crystal & symmetry & system & functional & remark & result \\
\hline
diamond cubic Si & Fd-3m & (Pt_Si–C_i) defect complex, charge +1, spin 1/2, about Cs symmetry, nucleus: C with 3 Si at 1.81 to 1.84 Å, part of the defect and with the most spin & DD-PBE0 on HSE06 geometries & - & ¹³C isotropic hyperfine parameter a_iso 43.4 MHz; b(¹³C) (where A∥ = a + 2b) 44.0 MHz; spin-up minus spin-down electron count in the atom's Voronoi cell 0.498 electrons \\
InGaZnO4 quenched into the amorphous state at 270 K ps⁻¹ & - & O atom (bonded to 2 In and 2 Ga; 3.97 Å from the defect) at an O vacancy (charge +2; the missing O was bonded to 3 In; nearest metals In at 2.3 Å, In at 2.5 Å, In at 2.7 Å, In at 3.2 Å and Ga at 3.5 Å) & LAK on r²SCAN geometries & such values missed their lab check; a learned potential made the glass & ¹⁷O quadrupole coupling C_Q (eQV_zz/h) -3.17 MHz \\
fluorine-terminated m-ZrO2(-111) with a F surface density of 18.0 nm⁻² & - & reaction Zr(Me2amd)* + F* + H(Me2amd)(g) → Zr(Me2amd)2* + HF(g) (Me2amd = N,N'-dimethylacetamidinate) at a top Zr atom (originally bonded to already come out onto the surface, 6.4 Å from its site, and has 6 F), for a reconstructed variant of the surface, lateral cell area 1.33 nm² & r²SCAN+rVV10 & not checked against measurements; includes a rearrangement of the surface; the surface has many rebuilt forms, and lower ones may exist; the surface is metastable, as it has a lower form & ΔE_uptake of the ligand -0.18 eV \\
SiMe3(NMe2) adsorbed on bare anatase TiO2(101) & - & coverage 0.86 per nm², intact & r²SCAN+rVV10 & - & surface deformation energy 0.35 eV; adsorbate distortion energy 0.34 eV; interaction energy (E_int) of the distorted fragments, adsorbate and surface -1.93 eV; nonlocal dispersion component of E_ads -0.56 eV \\
dried amorphous SiO2, with strained, exposed Si and 1.4 free OH per nm² & - & aniline adsorbed, 1.45 nm² cell & HSE06-D3(BJ)//r²SCAN+rVV10 & not checked against measurements; one patch of a glass that a learned potential made; the slab has a lower form & molecular adsorption energy (negative if bound) -1.85 eV \\
hydroxylated m-ZrO2(-111) with 4.5 × 10¹⁴ bridging OH/cm² & - & reaction O-H* + RuO4 → O-RuO3(OH)*, 1.33 nm² supercell & r²SCAN+rVV10 & - & Bader net atomic charge of the reacting H at the saddle point 0.61 e; Bader net atomic charge of the reacting Ru at the saddle point 2.42 e \\
clean Ru(0001) & - & tetrakis(dimethylamido)hafnium adsorbed on a full inhibitor layer of butanoic acid (bound by nPrCOOH → C4H7O2* + ½ H2; 6.3 per nm²), less one molecule per cell,, 1.57 nm² supercell & optB88-vdW//r²SCAN+rVV10 & not checked against measurements & molecular adsorption energy (negative if bound) -0.77 eV \\
amorphous HfO2 with 6.7 OH per 100 Å² of surface & - & reaction [C6H5N]H* + Hf(NMe2)4 → [C6H5N]Hf(NMe2)3* + HNMe2 (Hf(NMe2)4 = tetrakis(dimethylamido)hafnium) at a full inhibitor layer of aniline (bound by aniline + OH* → C6H6N* + H2O; 4.2 per nm²), 1.19 nm² supercell & r²SCAN+rVV10 & not checked against measurements; a higher saddle may lie on the way; an unconfirmed saddle; one patch of a glass that a learned potential made & transition-state energy referenced to the reactants at infinite separation 1.00 eV; activation barrier from the adsorbed state 1.72 eV \\
rearranged form of bare β-Si3N4(0001) & - & recoil ejection of N from the surface, outward normal impulse on an outermost nitrogen atom bound to the surface via 2 silicon neighbors, 1.50 nm² simulation cell at 0 K & HSE06 on r²SCAN geometries & not checked against measurements & ΔE for removal of neutral N to infinity (all atoms frozen) 7.47 eV \\
Al(N(CH3)2)(Me-amd)_ad → Al(Me-amd)_ad + N(CH3)2_ad on an IrAl(110) slab with a mixed Al/Ir top layer & - & Me-amd: N,N'-dimethylacetamidinate & harmonic transition-state theory on rev-vdW-DF2 & this method missed its lab check on barriers & log10 of the rate constant of the forward reaction in s⁻¹ at 200 °C 3.2; log10 of the rate constant of the forward reaction in s⁻¹ at 300 °C 5.0; log10 of the rate constant of the forward reaction in s⁻¹ at 400 °C 6.3; log10 of the backward rate constant in site⁻¹ s⁻¹ at 300 °C and unit coverages 7.7 \\
CrB-type VB & - & (101) single crystal, transport along [10-1], fully diffuse surface scattering (p = 0) & r²SCAN + a Boltzmann size-effect model & not checked against measurements; its bulk resistivity comes from a calculation that missed its lab check & thin-film resistivity at 295 K and 5 nm thickness 23.7 micro-ohm cm; thin-film resistivity at 295 K and 10 nm thickness 17.6 micro-ohm cm; thin-film resistivity at 295 K and 20 nm thickness 14.3 micro-ohm cm \\
bare Mo(110) & - & reaction ZnEt2 → ZnC2H5* + C2H5* (ZnEt2 = diethylzinc), 1.12 nm² cell & optB88-vdW//r²SCAN+rVV10 & r2SCAN+rVV10 missed its lab check on barriers; from a constrained structure, not a true saddle & activation barrier from the adsorbed state 1.86 eV; transition-state energy referenced to the reactants at infinite separation 0.18 eV \\
4H-SiC(0001), with one H on each top Si atom, after adsorbing 3.1 HCl per nm² & - & reaction HCl(g) → HCl(surface, split or whole), 0.98 nm² surface cell & r²SCAN+rVV10 & this method missed its lab check on metals; a rebuilt layer, which a real surface needn't reach; on the hexagonally stacked one of this polytype's two terraces & mean ΔE_rxn from zero up to this coverage -0.54 eV; interval-averaged reaction energy (coverage from 2.0/nm² to the current coverage) -0.42 eV \\
amorphous In-Ga-Zn oxide (In:Ga:Zn = 2:1:2) & - & O atom (bonded to 1 In and 2 Zn; 3.07 Å from the defect) at an O vacancy holding one H (charge -1; as H on metal; the missing O was bonded to 3 In; nearest metals In at 2.1 Å, In at 2.1 Å, In at 2.2 Å, Ga at 3.3 Å and In at 3.3 Å) & r2SCAN & not checked against measurements; a learned potential made the glass; metals trap two of the electrons, and in HSE06 such forms are almost never as stable as charge +1; without the cell's charged background, about 0.2 eV higher per unit of positive charge; with the core hole its sign may differ & initial-state O 1s core-level binding energy shift relative to the O average in the defect-free film -0.11 eV; O 1s binding energy shift in the initial-state approximation, relative to the same atom without the defect 0.02 eV \\
Ir3Y2Ge5 & Ibam & after r2SCAN structural relaxation, unit cell with c < a < b & r²SCAN + spin-orbit coupling + Boltzmann transport with a constant mean free path & the same calculation in r2SCAN missed its lab check & weak-field ordinary Hall coefficient at 295 K with the magnetic field along the a axis 2.73 ×10⁻¹⁰ m³/C; ordinary low-field Hall coefficient RH for B ∥ b at 295 K (negative for electrons) -1.08 ×10⁻¹⁰ m³/C; RH (ordinary, B → 0, B ∥ c, T = 295 K, negative if electron-like) 9.30 ×10⁻¹⁰ m³/C; ordinary ⟨RH⟩ (295 K, B → 0, orientation average) 3.65 ×10⁻¹⁰ m³/C \\
shorted MIM structure with cobalt-terminated CoAl(001) plates and a (001)-oriented P4mm BaTiO3 insulator & - & tFE = 17 cation layers, TiO2-terminated, CoAl (CsCl type) strained to the FE lattice, sharp interfaces, single domain & RPBE on r²SCAN+rVV10 geometries & not checked against measurements; carriers spilled into the film in r2SCAN+rVV10, so barriers and fields reflect a pinned band edge, not the interface & out-of-plane electric field Ez inside the film (negative if antiparallel to P) -1.9 MV/cm \\